compound	case	method	remark	result
clean (2 × 1) Si(001) surface	band of the Ge-Si stretch of SiH3 bonded to Ge (mixed with the motion of the slab's own bonds; one mode per cell) at the reacting site after the step SiH4(g) → SiH3* + H* (at neighbouring atoms of two dimers in one row (bare Ge and bare Ge)), computational cell 2.4 nm² in area	rev-vdW-DF2	the product may have lower forms	bond length averaged over the stretching bonds 2.387 Å
reactant complex of the gas-phase abstraction Ru(dmbd)(CO)3 + NH2 → Ru(CH3C(CH2)C(CH2)CH2)(CO)3 + NH3	doublet; dmbd: 2,3-dimethylbutadiene	PBE0-D3(BJ)//ωB97X-D3(BJ)	not checked against measurements	enthalpy relative to the separated reactants at 298 K -13.2 kJ/mol
amorphous InGaZnO4	Ga atom (neighbours O at 1.86, 1.87, 1.89, 1.92 and 2.13 Å; nearest metal Ga at 2.88 Å; 2.5 Å from the defect) at interstitial H (charge +1; as a hydroxyl; nearest metals Ga at 2.5 Å, In at 2.6 Å, In at 2.7 Å, In at 2.9 Å and Ga at 2.9 Å)	HSE06 on r2SCAN geometries	such values missed their lab check; a learned potential made the glass; includes a lasting rearrangement of the glass	quadrupole interaction constant C_Q of the ⁷¹Ga nucleus 9.4 MHz; electric field gradient asymmetry parameter 0.29
sublimation Zn2(S2CNEt2)4(s) → Zn2(S2CNEt2)4(g)	P21/c phase, molecular solid, 2 formula units in each primitive cell	r2SCAN-D4//rev-vdW-DF2	the same calculation in rev-vdW-DF2 missed its lab check on differences between like compounds	ΔE_sub (static, no vibrations) 227.5 kJ/mol; molar sublimation enthalpy Δ_subH_m(298 K) 223.3 kJ/mol; dispersion component (D4) of the static energy of sublimation 131.6 kJ/mol
Ti-substituted HfO₂ (monoclinic, P21/c) with a Ti cation fraction of 3.12%	cell and ions relaxed to zero stress, single Hf₃₁TiO₆₄ SQS cell	HSE06 hybrid DFT	not checked against measurements	average ion-clamped dielectric constant ε∞ 4.31
α-cristobalite SiO₂(101) surface with a coverage of 4.9 F/nm²	etch step (*O)3SiF + Cl(g) → (*O)2SiClF + *O• (Cl• breaking the Si-O back bond, from the Si side), simulation box with 1.63 nm² in-plane area	RPBE//r2SCAN+rVV10	not checked against measurements; without the halogen atom's spin-orbit coupling	energy change on adsorption of the intact reactant (negative if bound) 0.14 eV; energy change on forming the product from the separated reactants 1.15 eV
bare Pt(111)	one impact of a neutral 14.3 eV Xe atom, incident at 45° from the normal, on a line that passes 1.84 Å from Pt at the top and 1.91 Å from Pt at the top, slab at 0 K, depths below the host's highest atom, negative above it	r2SCAN molecular dynamics	one trajectory, not a mean	r(projectile–nearest atom) at t = 90.2 fs 2.22 Å; r(projectile–nearest atom) at t = 108.2 fs 2.15 Å; r(projectile–nearest atom) at t = 116.3 fs 2.10 Å; r(projectile–nearest atom) at t = 129.3 fs 2.28 Å; r(projectile–nearest atom) at t = 170.5 fs 3.24 Å; r(projectile–nearest atom) at t = 210.8 fs 3.87 Å
isolated Sn atom on a suspended pristine 1H-MoTe₂ monolayer	-	RPBE on r2SCAN+rVV10 geometries	the same calculation in r2SCAN+rVV10 missed its lab check; a lower state that displaces an atom of the sheet isn't counted	adsorption energy at the most stable site, relative to the isolated atom (positive = bound) 0.70 eV
surface reaction Al(N(CH₃)₂)2Br(ads) → Al(N(CH₃)₂)2(ads) + Br(ads) on Al₃Sc(111) with mixed Al/Sc termination	-	optB88-vdW//rev-vdW-DF2	this method puts whole depositions too far uphill	ΔE of reaction with adsorbates at infinite separation 0.01 eV
O-vacancy defect near the interface of an amorphous HfO₂ film on amorphous InGaZnO₄	z = 2.7 Å into a-InGaZnO₄ (z = 0 at interface 1), bonding neighbors: 1 Ga, 1 In, 1 Zn	TASK	one site in one model; a lower structure may be missing; the same calculation in HSE06 missed its lab check	effective Hubbard correlation energy U of the defect at charge +1 -0.57 eV
In-Ga-Zn oxide (amorphous, 1:3:2 metal atomic ratio)	O atom (bonded to 2 Ga and 1 Zn; 3.02 Å from the defect) at an O vacancy (charge 0; the missing O was bonded to 2 Ga and 1 Zn; nearest metals Ga at 1.6 Å, Ga at 1.7 Å, Zn at 1.8 Å, Ga at 3.7 Å and Zn at 3.9 Å)	LAK on r2SCAN geometries	such values missed their lab check; a learned potential made the glass	¹⁷O quadrupolar coupling constant C_Q 4.66 MHz
the reaction NH3* → NH2* + H* on Mo(321) precovered with 9.0 C per nm²	1.11 nm² cell	rev-vdW-DF2	this method missed its lab check on clean surfaces' barriers; the surface itself rearranges; the layer rearranges into a higher form than its reference, and a lower one may exist; the search may have missed a lower arrangement of the layer; may include a further rebuilding of the surface	reverse reaction barrier with respect to separately adsorbed products 1.54 eV